monoclinic LiCd2(SeO3)2(OH) in P21/c by r2SCAN + spin-orbit coupling => r2SCAN gap with the coupling 4.14 eV
TlPb2LaS4 in P2/m by r2SCAN+rVV10 shifted to the HSE06 gap => calculated onset above band gap 0.33 eV, onset of direct absorption at 10 per μm 2.44 eV, direct absorption at 589 nm 6.0 per μm, efficiency of an ideal solar cell 0.5 μm thick by direct absorption 25.8 %
hexagonal Eu4OBr6 in P63mc by HSE06 => calculated least direct gap 3.16 eV
tetragonal La5Au2Ga in I4/mcm by r²SCAN => energy of formation -0.62 eV per atom